First-principles data

Task: estimate the GGA-PBEsol result for C5GeSi4Sn2 in Pm.
Answer: calculated band gap E_g 0.0 eV

Task: estimate the LDA (VWN) result for AsAuBiF in P3m1.
Answer: calculated band gap E_g 0.0 eV

Q: What does r2SCAN meta-GGA give for AsGeI2K in P-6m2 (P = 1.5 GPa)?
A: The calculated band gap E_g is 0.0 eV.

Task: estimate the HSE06 hybrid DFT result for HfO8Si3 in C2.
Answer: calculated band gap E_g 6.9 eV

Task: estimate the DFT-LDA result for HfZr2N3 in I4/mmm.
Answer: calculated band gap E_g 0.0 eV

When MgO (rocksalt, Fm-3m) at ambient pressure is measured, the band gap is 7.5 eV (approximate value).
Q: What does GGA-PBEsol give for wurtzite magnesium monoxide in P63mc (P = 1.5 GPa)?
A: The calculated band gap E_g is 3.3 eV.

Task: estimate the PBE+D3(BJ) result for Zn2N in R-3m.
Answer: calculated band gap E_g 0.0 eV

Q: What does mBJ give for Bi2Na2S3Se in Imm2 (-1.6% strain applied along the [001] axis) (remark: doubtful: the k-points may have missed a band edge, or a crossing of bands)?
A: The calculated band gap E_g is 1.2 eV.